Computed values

## isolated Ni⁰–Zr⁰ atom pair, ΔE = E_pair − ΣE_atom, lowest electronic state identified
scalar-relativistic PBE0 results
remark: not checked against measurements
E_int at R = 2 Å: -1.951 eV

## isolated S⁰–Bi⁰ atom pair, most stable electronic state found
scalar-relativistic r2SCAN results
energy of the highest occupied orbital at an internuclear distance of 2.2 Å: -4.49 eV

## gas-phase fragmentation [InH2(OH)]⁺ → [InH2]⁺ + OH
ωB97M-V//ωB97X-D3(BJ) results
remark: not checked against measurements
dissociation energy (T = 0 K): 0.83 eV

## NH2- and NH-covered beta-phase Si3N4(0001) (6.0 and 6.0 per nm², respectively), surface N atom (bonded to 2 Si, and to Ga of the adsorbate; 1.4 Å below the adsorbate-free surface's top heavy atom) beside the adsorbed product of the step N-GaEt2* + NH3 → N-GaEt(NH2)* + C2H6 (earlier: GaEt3 binds at N-H and loses Et as C2H6), adsorption density 0.67 nm⁻²
r2SCAN on r2SCAN+rVV10 geometries results
remark: the product may have lower forms
Bader atomic charge q(N) in the electronic ground state: -2.13 e
Bader charge on N in the core-hole state, including the charge of the hole: -1.62 e

## diamond-cubic Ge (space group Fd-3m), interstitial Co, with the pure elements as reservoirs
r2SCAN with HSE06 band edges results
remark: an unsure finite-size correction; a lower state may be missing; not checked against measurements
formation energy for EF in the middle of the band gap: 2.15 eV
defect charge state q (EF at midgap): 1 e

## cubic In2O3, Cu_In, In(S6) site, q = +2, without phonon-carrier scattering
PBEsol (partly with r2SCAN force constants) + T-matrix and Boltzmann transport results
remark: the same calculation in r2SCAN missed its lab check on dopants that give free carriers; the defect's scattering is probably a little low; sensitive to a small gap between the defect's levels
defect density threshold for 10% suppression of κph at T = 300 K: 1e+20 cm⁻³

## Pt5CdP (space group P4/mmm), r2SCAN structure
LAK results
product of bulk resistivity and electron mean free path for current along a, with constant mean free path: 15.8 ×10⁻¹⁶ Ω m²
ρλ along the c axis at constant λ: 16.0 ×10⁻¹⁶ Ω m²
ρ0λ from the directionally averaged conductivity in the constant-mean-free-path approximation: 15.9 ×10⁻¹⁶ Ω m²

## H adatom on Ir(111) precovered with 15.5 Si atoms per nm², simulation cell of 1.61 nm² in the surface plane
optB88-vdW//rev-vdW-DF2 results
remark: the same calculation in rev-vdW-DF2 missed its lab check on clean surfaces
formation energy referenced to gas-phase H2: -0.02 eV

## slab model of the monoclinic HfO2 (010) surface (P21/c, free-standing, 5 cation layers), clean surface
r2SCAN+rVV10 results
remark: not checked against measurements; it may have no barrier to the lower form; only metastable
average metal–oxygen bond distance for O bonded to 2 cations on the side with the lower vacuum level: 2.00 Å
average QTAIM atomic charge of O coordinated to 2 cations at the surface with the lower vacuum level: -1.25 e
average metal–oxygen bond distance for O bonded to 3 cations on the side with the lower vacuum level: 2.15 Å
average QTAIM atomic charge of O coordinated to 3 cations at the surface with the lower vacuum level: -1.31 e
average metal–oxygen bond distance for O bonded to 4 cations on the side with the lower vacuum level: 2.21 Å
average QTAIM atomic charge of O coordinated to 4 cations at the surface with the lower vacuum level: -1.35 e

## gas-phase negative ion formation via e⁻ + GeHCl2 → GeCl2⁻ + H
r2SCAN-D4//ωB97X-D3(BJ) results
remark: not checked against measurements
0 K thermochemical threshold energy: -0.12 eV

## Ru(0001), with a quarter layer of O in hcp hollows (2×2), surface Ru atom (bonded to O and 9 Ru, and to Sn of the adsorbate; 1.1 Å below the adsorbate-free surface's top heavy atom; one of 2 alike) beside reacted Sn(NMe2)4 (split into C6H18N3Sn (on Ru) and C2H6N (on Ru)), coverage 0.99 per nm²
PBEsol ΔSCF on r2SCAN+rVV10 geometries results
remark: its lab check passed, but had no case like this; other products may be lower
EB(Ru 3d5/2) (EF = 0, calibrated to one experimental line): 279.95 eV
ΔBE(Ru 3d5/2) vs. the substrate peak: -0.04 eV

## gaseous MoCpMe(CO)⁻, doublet, anion of: carbonyl(cyclopentadienyl)(methyl)molybdenum
ωB97X-D3(BJ) results
Hirshfeld charge q(Mo): 0.32 e
Hirshfeld charge of the cyclopentadienyl ligand: -0.43 e
Hirshfeld charge of the methyl ligand: -0.40 e
sum of Hirshfeld atomic charges over the CO ligand: -0.49 e
Mo Hirshfeld spin population: 0.86
integrated spin density on the cyclopentadienyl moiety (Hirshfeld partitioning): 0.12